1. rhodium diarsenide in P21/c, no. 14: r2SCAN reaction energy for release of solid As 0.61 eV per As atom, mass of arsenic liberated in step 1 relative to initial sample mass 44.5 %
2. chalcopyrite MgSnAs2: r2SCAN reaction energy for release of solid As 0.25 eV per As atom, mass of arsenic liberated in step 1 relative to initial sample mass 34.1 %